{"compound": "Al(C2H5)2* + ScBr3* → Al(C2H5)2Br* + ScBr2* step on the (111) surface of Al3Sc with mixed Al/Sc termination", "method": "rev-vdW-DF2", "remark": "this method missed its lab check", "E_act vs. separately adsorbed reactants [eV]": 1.25}
{"compound": "butanal adsorbed on amorphous SiO2 with 4.1 F per nm²", "system": "undissociated, 0.69 molecules/nm²", "method": "r2SCAN+rVV10", "remark": "not checked against measurements; one small patch, and a learned potential made the glass; the surface is metastable, as it has a lower form; at best metastable, as a reacted form is lower in r2SCAN+rVV10", "binding energy to the surface (negative if bound) [eV]": -0.68}
{"compound": "2H-MoS2 (space group P63/mmc) doped with 2.3×10²¹ cm⁻³ niobium occupying 12.5% of the molybdenum sites", "system": "ordered uncharged dopants in a bulk layered crystal, r2SCAN+rVV10-optimized lattice of the undoped material, spin-orbit effects ignored", "method": "LAK on r2SCAN+rVV10 geometries", "remark": "not checked against measurements", "free-hole-to-acceptor ratio p/NA": 1}
{"compound": "SiHF2* dissociation to SiHF* + F* at the (321) surface of molybdenum", "method": "harmonic transition-state theory on rev-vdW-DF2", "remark": "this method missed its lab check on barriers", "decadic logarithm of the forward rate coefficient in s⁻¹ at 200 °C": 9.8, "decadic logarithm of the forward rate coefficient in s⁻¹ at 300 °C": 10.4, "decadic logarithm of the forward rate coefficient in s⁻¹ at 400 °C": 10.8, "300 °C reverse rate constant per site at unit coverages, log10(k/s⁻¹)": 4.1}
{"compound": "nickel monoaluminide", "space_group": "#221", "system": "interstitial S diffusion, p(S2) = 1 bar, dilute-solution approximation, compound formation neglected", "method": "r2SCAN+rVV10 + harmonic transition-state theory on rescaled r2SCAN geometries and vibrations", "remark": "not checked against measurements; the small cell strains the saddle, raising its energy", "log10 permeability in atoms/(m·s) at 100 °C": -35.8, "log10 permeability in atoms/(m·s) at 400 °C": -12.0, "log10 permeability in atoms/(m·s) at 800 °C": -0.9}
{"compound": "amorphous HfO2 film surface with an areal OH density of 6.7/nm²", "system": "reaction O-H* + Ru(EtCp)2 → O-Ru(EtCp)* + EtCpH (Ru(EtCp)2 = bis(ethylcyclopentadienyl)ruthenium) at a full inhibitor layer of ethanol (bound by EtOH + OH* → C2H5O* + H2O; 5.9 per nm²), less one molecule per cell,, supercell area 1.19 nm², p_gas = 10 Pa", "method": "transition-state theory on HSE06-D3(BJ)//r2SCAN+rVV10", "remark": "not checked against measurements; an unconfirmed saddle; one patch of a glass that a learned potential made; with estimated vibrations", "log10 of the net rate per site in s⁻¹ at 150 °C, ignoring competing reactions": -27.0, "log10 of the net rate per site in s⁻¹ at 250 °C, ignoring competing reactions": -22.0, "log10 of the net rate per site in s⁻¹ at 350 °C, ignoring competing reactions": -18.7}
{"compound": "SiH3CH2CHCH2* → CH2CHCH2* + SiH3* on Si-terminated NiSi2(111)", "method": "RPBE//rev-vdW-DF2", "forward activation barrier from the adsorbed reactant [eV]": 1.26, "apparent activation energy relative to the gas-phase reactant [eV]": 1.01}
{"compound": "H substituting for one W atom at a depth of 2.2 Å in W(110)", "system": "H sits at the side of the vacancy, whose formation is included", "method": "r2SCAN+rVV10 on rescaled rev-vdW-DF2 geometries", "remark": "the same calculation in rev-vdW-DF2 missed its lab check on pure metals", "substitution energy (H taken from gaseous ½ H2, W returned to solid W) [eV]": 3.13, "energy of the impurity at this site relative to the same kind of site 4.4 Å deep (negative means more stable here) [eV]": -0.15}
{"compound": "amorphous In-Ga-Zn oxide (In:Ga:Zn = 1:3:2)", "system": "In atom (bonded to 4 O at 2.01 to 2.12 Å), defect-free, quenched sample 1", "method": "r2SCAN with semicore states", "remark": "such values missed their lab check, which had only other elements; a learned potential made the glass", "QCC C_Q for In-115 [MHz]": -312}
{"compound": "F-terminated Si(100)-(2×1) (one F per dimer atom)", "system": "C atom (in CH3; bonded to 3 H, and to Si of the surface) of reacted AlMe2Cl (split into CH3AlClF (with F from the slab, on F) and CH3 (on Si)), adsorbed at a surface density of 0.85 × 10¹⁴ per cm²", "method": "r2SCAN on r2SCAN+rVV10 geometries", "remark": "other products may be lower", "Bader charge on C in the ground state [e]": -0.73, "q_Bader(C) with the core hole (hole charge included) [e]": -1.41, "gain in QTAIM electron population of the adsorbate due to the core hole (exaggerates the charge transfer)": 0.28}
{"compound": "SnO2 (P42/mnm) with a substitutional titanium concentration of 1.1×10²¹ cm⁻³ (4.17% of the tin positions)", "system": "neutral dopants in a periodic supercell, undoped r2SCAN lattice parameters, without SOC", "method": "HSE06 on r2SCAN geometries", "remark": "not checked against measurements", "doped-to-undoped conduction band velocity ratio at the filling level for one electron per dopant, corrected for supercell band folding": 0.91, "spectral weight of the unfolded conduction band at the hypothetical EF for n = N_dopant [%]": 78, "site-projected CB weight on Ti (at the filling level for 1 electron/dopant) [%]": 7.8, "CB weight on replaced host atom (undoped, at EF for n = N_dopant) [%]": 2.3}
{"compound": "2×1-reconstructed (100) face of germanium with each row consisting of identically oriented OH–Ge–Ge–H dimers", "system": "gain peak (mostly the umbrella of CH3 bonded to C) in the infrared difference spectrum (after less before, reacting groups only, field normal to the surface, 20 cm-1 line width) of the step O-H* + Hf(NEtMe)4 → O-Hf(NEtMe)3* + HNEtMe, cell covering 1.3 square nanometres", "method": "r2SCAN+rVV10", "remark": "not checked against measurements; this method's intensities are noisy on Si and Ge, and weak ones by twofold or more; the product may have lower forms", "IR band strength gained per cell, quoted for a single line with the same peak height [km/mol]": 5.9}